Within r2SCAN+SOC, MgMnPt2 intermetallic (space group P4/mmm) is found to have an orbital moments (spins along c, Mn) of 0.034 μB and an orbital moments (spins along a, Mn) of 0.025 μB.